Computed values

According to transition-state theory on HSE06-D3(BJ)//r2SCAN+rVV10, the reaction [C2H6N]* + MoCl5 → Cl* + [C2H6N]MoCl4 at a full inhibitor layer of (dimethylamino)trimethylsilane (bound by SiMe3(NMe2) + F* → C2H6N* + SiC3H9F; 2.5 per nm²) on non-crystalline HfO$_{2}$ with an areal fluorine density of 6.7 atoms nm⁻² (1.19 nm² slab cell, gas phase at 10 Pa) (remark: not checked against measurements; an unconfirmed saddle; in the adsorbed product the ligand only bridges to the surface; one patch of a glass that a learned potential made; other bonds change too; the slab has a lower form; with estimated vibrations) has a log10(k_−1/s⁻¹) for the reverse step at 400 °C of 4.5.
According to optB88-vdW//r2SCAN+rVV10, the reaction Cl* + Hf(MeCp)2Me(OMe) → Me* + Hf(MeCp)2Cl(OMe) (Hf(MeCp)2Me(OMe) = methoxo(methyl)bis(methylcyclopentadienyl)hafnium) on Cl-terminated α-cristobalite SiO$_{2}$(101) (4.9 Cl/nm²) (1.63 nm² of surface per supercell) (remark: not checked against measurements) has an adsorbed-product state energy with respect to the isolated reactants of -2.04 eV, a reaction energy to the fully separated products, referenced to the separated reactants of -1.28 eV and a by-product desorption energy of 0.76 eV.
At the transition-state theory on r2SCAN+rVV10 level, the reaction Hf(NMe2)4 → C8H23HfN4* + H* (by C-H scission; Hf(NMe2)4 = tetrakis(dimethylamido)hafnium) at a full inhibitor layer of (dimethylamino)trimethylsilane (bound by SiMe3(NMe2) → SiC5H14N* + ½ H2; 2.2 per nm²), less one molecule per cell, on Ru (10$\bar{1}$0), bare (0.92 nm² slab cell, gas phase at 10 Pa) (remark: not checked against measurements; assumes that the H is carried off; crowded by its periodic images; its electronic state is in doubt; r2SCAN+rVV10's magnetism here may be an artefact; with estimated vibrations) shows a log10 of the net rate per site in s⁻¹ at 150 °C, ignoring competing reactions of 4.0, a log10 of the net rate per site in s⁻¹ at 250 °C, ignoring competing reactions of 2.4 and a log10 of the net rate per site in s⁻¹ at 350 °C, ignoring competing reactions of 1.0.
At the r2SCAN+rVV10 level, the reaction HfCl4 → HfCl3* + Cl* at a full inhibitor layer of phenol (bound by phenol → C6H5O* + ½ H2; 2.7 per nm²), less one molecule per cell, on bare W(110) (1.48 nm² cell) shows a transition-state Hf–Cl distance (reacting atoms) of 3.48 Å, a transition-state Hf–W distance (reacting atoms) of 2.83 Å and a transition-state Cl–W distance (reacting atoms) of 2.50 Å.
At the r2SCAN+rVV10 level, the reaction [CH3S]* + Mo(CO)6 → [CH3S]Mo(CO)5* + CO at a full inhibitor layer of methanethiol (bound by MeSH → CH3S* + ½ H2; 6.2 per nm²), less one molecule per cell, on clean TiN(100) (1.78 nm² of surface per supercell) (remark: not checked against measurements) shows an apparent barrier (transition state vs. separated reactants) of 1.07 eV, a reaction barrier from the adsorbed state of 1.46 eV, an adsorbed-product state energy with respect to the isolated reactants of 0.64 eV and a reaction energy to the fully separated products, referenced to the separated reactants of 0.65 eV.
At the r2SCAN+rVV10 level, the reaction C4H11O3Si* + H2 → Si(nBu)(OH)3 + H* at a full inhibitor layer of butyltrihydroxysilane (bound by Si(nBu)(OH)3 → SiC4H11O3* + ½ H2; 5.4 per nm²) on Cu (111), bare (1.48 nm² of surface per supercell) (remark: this method missed its lab check on layers' densities and losses; the reference surface relaxed to a lower form; the saddle may be that of another motion; the top comes before the co-reactant splits) shows an apparent barrier (transition state vs. separated reactants) of 1.14 eV and a maximum barrier from a local minimum on the reaction path of 0.98 eV.